{"formula": "an adlayer of acac on Co/Si-terminated CoSi2(110)", "case": "1.21 nm² cell, acac: acetylacetonate", "xc": "r2SCAN+rVV10//rev-vdW-DF2", "remark": "not checked against measurements", "mean formation energy per adsorbate (0.8 per nm², against CH4(g), H2O(g) and H2(g)) [eV]": 3.98, "mean formation energy per adsorbate (1.6 per nm², against CH4(g), H2O(g) and H2(g)) [eV]": 3.88, "mean formation energy per adsorbate (2.5 per nm², against CH4(g), H2O(g) and H2(g)) [eV]": 4.30, "mean formation energy per adsorbate (3.3 per nm², against CH4(g), H2O(g) and H2(g)) [eV]": 4.68, "mean formation energy per adsorbate (4.9 per nm², against CH4(g), H2O(g) and H2(g)) [eV]": 5.43}
{"formula": "atomic hydrogen overlayer on the molybdenum (111) surface", "case": "surface cell area 1.2 nm²", "xc": "r2SCAN+rVV10//rev-vdW-DF2", "mean formation energy per adsorbate (0.8 per nm², against H2(g)) [eV]": -0.68, "mean formation energy per adsorbate (2.5 per nm², against H2(g)) [eV]": -0.71, "mean formation energy per adsorbate (5.8 per nm², against H2(g)) [eV]": -0.73, "mean formation energy per adsorbate (8.3 per nm², against H2(g)) [eV]": -0.68, "mean formation energy per adsorbate (11.6 per nm², against H2(g)) [eV]": -0.65, "mean formation energy per adsorbate (14.1 per nm², against H2(g)) [eV]": -0.61}
{"formula": "atomic hydrogen overlayer on the iridium (111) surface", "case": "surface cell area 1.03 nm²", "xc": "RPBE//rev-vdW-DF2", "mean formation energy per adsorbate (1.0 per nm², against H2(g)) [eV]": -0.37, "mean formation energy per adsorbate (3.9 per nm², against H2(g)) [eV]": -0.37, "mean formation energy per adsorbate (5.8 per nm², against H2(g)) [eV]": -0.35, "mean formation energy per adsorbate (7.8 per nm², against H2(g)) [eV]": -0.33, "mean formation energy per adsorbate (9.7 per nm², against H2(g)) [eV]": -0.32, "mean formation energy per adsorbate (11.6 per nm², against H2(g)) [eV]": -0.31}
{"formula": "an adlayer of atomic Cl on Co/Si-terminated CoSi(100)", "case": "1.17 nm² cell", "xc": "r2SCAN+rVV10//rev-vdW-DF2", "remark": "not checked against measurements; the slab's lower magnetic state isn't used", "mean formation energy per adsorbate (0.9 per nm², against Cl2(g)) [eV]": -2.24, "mean formation energy per adsorbate (3.4 per nm², against Cl2(g)) [eV]": -2.23, "mean formation energy per adsorbate (5.1 per nm², against Cl2(g)) [eV]": -2.20, "mean formation energy per adsorbate (6.0 per nm², against Cl2(g)) [eV]": -2.08, "mean formation energy per adsorbate (6.8 per nm², against Cl2(g)) [eV]": -1.99}
{"formula": "adsorbate layer of CN on NiSi2(111) with Si termination", "case": "surface cell area 1.15 nm²", "xc": "r2SCAN+rVV10//rev-vdW-DF2", "remark": "not checked against measurements; the surface itself rearranges; at best metastable in rev-vdW-DF2; lies above a mixture of thinner and denser layers in rev-vdW-DF2; may be far too high, as forms that rebuild the surface were set aside", "mean formation energy per adsorbate (13.0 per nm², against CH4(g), NH3(g) and H2(g)) [eV]": 3.39, "mean formation energy per adsorbate (13.9 per nm², against CH4(g), NH3(g) and H2(g)) [eV]": 3.39}
{"formula": "an adlayer of HCOO on Ru(10-15)", "case": "1.35 nm² cell", "xc": "r2SCAN+rVV10//rev-vdW-DF2", "remark": "lies above a mixture of thinner and denser layers in rev-vdW-DF2", "mean formation energy per adsorbate (8.1 per nm², against H2O(g), CH4(g) and H2(g)) [eV]": 0.86}
{"formula": "(10-11)-oriented, silicon-terminated hexagonal MoSi2 with an atomic molybdenum overlayer", "case": "surface cell area 1.07 nm²", "xc": "RPBE//rev-vdW-DF2", "remark": "not checked against measurements; the surface itself rearranges; lies above a mixture of thinner and denser layers in rev-vdW-DF2", "mean formation energy per adsorbate (3.7 per nm², against Mo(s)) [eV]": 0.77, "mean formation energy per adsorbate (5.6 per nm², against Mo(s)) [eV]": 0.68}
{"formula": "Br adlayer on the Al-terminated Al3Ti(110) surface", "case": "surface cell area 1.4 nm²", "xc": "r2SCAN+rVV10//rev-vdW-DF2", "remark": "not checked against measurements; the surface itself rearranges; at best metastable in rev-vdW-DF2; may be far too high, as forms that rebuild the surface were set aside", "mean formation energy per adsorbate (9.3 per nm², against Br2(g)) [eV]": -1.82}
{"formula": "I adlayer on the Si-terminated TaSi2(10-12) surface", "case": "surface cell area 1.53 nm²", "xc": "rev-vdW-DF2", "remark": "not checked against measurements; the surface itself rearranges", "mean formation energy per adsorbate (7.9 per nm², against I2(g)) [eV]": -1.23}
{"formula": "adlayer of SiF on the Si-terminated (111) surface of C54 TiSi2", "case": "surface cell area 1.36 nm²", "xc": "rev-vdW-DF2", "remark": "not checked against measurements; the surface itself rearranges", "mean formation energy per adsorbate (11.7 per nm², against HF(g), SiH4(g) and H2(g)) [eV]": -1.26}
{"formula": "CH on Rh(211)", "case": "surface cell area 1.07 nm²", "xc": "r2SCAN+rVV10//rev-vdW-DF2", "remark": "the slab's lower magnetic state isn't used", "mean formation energy per adsorbate (13.1 per nm², against CH4(g) and H2(g)) [eV]": 1.23, "mean formation energy per adsorbate (15.0 per nm², against CH4(g) and H2(g)) [eV]": 1.45, "mean formation energy per adsorbate (15.9 per nm², against CH4(g) and H2(g)) [eV]": 1.55, "mean formation energy per adsorbate (16.9 per nm², against CH4(g) and H2(g)) [eV]": 1.66}
{"formula": "(111) facet of NiSi, Ni/Si-terminated, with adsorbed CHC", "case": "surface cell area 1.16 nm²", "xc": "r2SCAN+rVV10//rev-vdW-DF2", "remark": "not checked against measurements; the surface itself rearranges; lies above a mixture of thinner and denser layers in rev-vdW-DF2", "mean formation energy per adsorbate (7.8 per nm², against CH4(g) and H2(g)) [eV]": 3.73}
{"formula": "OH on Pt(111)", "case": "surface cell area 1.29 nm²", "xc": "RPBE//rev-vdW-DF2", "remark": "at best metastable in rev-vdW-DF2", "mean formation energy per adsorbate (7.0 per nm², against H2O(g) and H2(g)) [eV]": 0.92, "mean formation energy per adsorbate (15.5 per nm², against H2O(g) and H2(g)) [eV]": 1.13}
{"formula": "an adlayer of Cp on Si-terminated tetragonal WSi2(112)", "case": "1.66 nm² cell", "xc": "r2SCAN+rVV10//rev-vdW-DF2", "remark": "not checked against measurements; the surface itself rearranges; at best metastable in rev-vdW-DF2; a forced packing, past saturation", "mean formation energy per adsorbate (5.4 per nm², against CH4(g) and H2(g)) [eV]": 6.60}
{"formula": "an adlayer of atomic C on W(110)", "case": "1.14 nm² cell", "xc": "RPBE//rev-vdW-DF2", "remark": "the surface itself rearranges; lies above a mixture of thinner and denser layers in rev-vdW-DF2", "mean formation energy per adsorbate (8.8 per nm², against CH4(g) and H2(g)) [eV]": 1.33, "mean formation energy per adsorbate (9.7 per nm², against CH4(g) and H2(g)) [eV]": 1.32}
{"formula": "an adlayer of atomic Cl on Si-terminated IrSi(011) (axes b < a < c)", "case": "1.57 nm² cell", "xc": "RPBE//rev-vdW-DF2", "remark": "not checked against measurements; the surface itself rearranges", "mean formation energy per adsorbate (11.4 per nm², against Cl2(g)) [eV]": -0.96}